Task: estimate the r²SCAN+rVV10 result for C14H11N3O4 (P21).
Answer: me* along a 3.2 m0 and electron mass parallel to the b-axis 4.8 m0